perovskite CaTiO3:Bi,Na (1 Bi_Ca + 1 Na_Ca per 8 f.u.), most stable configuration found, stress-free, Pm symmetry, pseudocubic setting (a ≤ b ≤ c) by PBEsol on r²SCAN+rVV10 geometries (remark: not checked against measurements) → average Born effective charge of Na along the a axis 1.12 e, average Born effective charge of Na along the b axis 1.18 e, mean Born effective charge Z*cc of Na 1.05 e, average Born effective charge of Ti along the a axis 6.95 e, average Born effective charge of Ti along the b axis 6.82 e, mean Born effective charge Z*cc of Ti 6.70 e